crystal  system  functional  remark  result
gaseous HfCl(NH2)3  name: triamidochlorohafnium  PBE0-D3(BJ)//ωB97X-D3(BJ)  not checked against measurements; the ion is at best metastable; a dipole-bound anion wouldn't show in this basis  adiabatic EA -0.37 eV
gaseous RuCp(allyl)(CO)  name: (allyl)(carbonyl)(cyclopentadienyl)ruthenium  ωB97M-V//ωB97X-D3(BJ)  not checked against measurements; the ion is at best metastable  EA_ad (rearranged anion structure) -0.11 eV; vertical detachment energy of the isomerized anion 1.89 eV
gaseous GeH3(CF3)  name: (trifluoromethyl)germane  ωB97M-V//ωB97X-D3(BJ)  not checked against measurements; the ion is at best metastable  adiabatic EA -0.34 eV; vertical photodetachment energy of the anion 1.58 eV
gaseous VS  name: vanadium monosulfide  B2GP-PLYP-D3(BJ)//ωB97X-D3(BJ)  not checked against measurements; a ground state's spin is unsure  adiabatic EA 1.20 eV; vertical photodetachment energy of the anion 1.28 eV
gaseous CF3OCHF2  name: difluoromethyl trifluoromethyl ether  r²SCAN-D4//ωB97X-D3(BJ)  not checked against measurements  adiabatic electron affinity (AEA) with the anion as a loose complex of fragments 0.67 eV; anion vertical detachment energy (anion consists of loosely bound fragments) 4.64 eV
gaseous Si(NHMe)  name: (methylamido)silicon  PBE0-D3(BJ)//ωB97X-D3(BJ)  not checked against measurements; a ground state's spin is unsure; the ion is at best metastable  adiabatic EA 0.14 eV; vertical photodetachment energy of the anion 0.38 eV
gaseous SiCl(NH2)3  name: triaminochlorosilane  CCSD(T)//ωB97X-D3(BJ)  not checked against measurements; the ion is at best metastable  adiabatic electron affinity (AEA) with the anion as a loose complex of fragments -0.88 eV; anion vertical detachment energy (anion consists of loosely bound fragments) 3.13 eV
gaseous ZrCl2(NSi2H6)  name: dichloro(disilylamido)zirconium  ωB97M-V//ωB97X-D3(BJ)  not checked against measurements  EA_ad (rearranged anion structure) 1.35 eV
gaseous As(NHMe)2  name: bis(methylamido)arsenic  ωB97M-V//ωB97X-D3(BJ)  not checked against measurements  adiabatic EA 0.81 eV
gaseous ZrFCl2  name: dichlorofluorozirconium  PBE0-D3(BJ)//ωB97X-D3(BJ)  not checked against measurements; a ground state's spin is unsure  adiabatic EA 1.12 eV; vertical photodetachment energy of the anion 1.22 eV
gaseous Si(NH2)(OMe)  name: amido(methoxo)silicon  B2GP-PLYP-D3(BJ)//ωB97X-D3(BJ)  not checked against measurements; more diffuse functions might bind the anion more; the ion is at best metastable  adiabatic EA -0.56 eV; vertical photodetachment energy of the anion 0.23 eV
gaseous Si(nBu)Cl3  name: butyltrichlorosilane  PBE0-D3(BJ)//ωB97X-D3(BJ)  this method's mean absolute error is over its lab check's limit  adiabatic EA 0.38 eV